DFT results

* zinc blende SiGe, Ag_Si, an ordered alloy, charge -2, spin 1/2, about C1 symmetry, nucleus: Ag with 4 Ge at 2.44 to 2.49 Å, part of the defect, 2.49 Å from the atom with the most spin: DFT-HSE06 spin-up minus spin-down electron count in the atom's Voronoi cell 0.154 electrons, l = 0 projected spin population in the atom's PAW sphere -0.001 electrons, site-projected net spin of p character (PAW sphere) 0.021 electrons, atomic d spin population ρd (PAW sphere) 0.048 electrons